- BN (space group F-43m), Si on B's site next to a vacancy of N, charge -2, atom: B with 3 N at 1.57 to 1.62 Å and 1 Si at 1.94 Å, 1.9 Å from the defect: r2SCAN meta-GGA ground-state partial charge on boron from Bader analysis 0.90 e, shift in the QTAIM atomic charge of B from its value in the defect-free crystal -1.29 e
- 4H-SiC, complex formed by a B substitutional on Si and interstitial C, 4H polytype, charge -1, on the Si site with 4 C at 1.88 to 1.89 Å, atom: B with 3 C at 1.48 to 1.61 Å, part of the defect: r2SCAN meta-GGA ground-state partial charge on boron from Bader analysis 1.88 e
- β-Si3N4, complex formed by a B substitutional on Si and a Ge substitutional on Si, charge -1, atom: B with 4 N at 1.58 to 1.64 Å, part of the defect: r2SCAN meta-GGA ground-state partial charge on boron from Bader analysis 2.26 e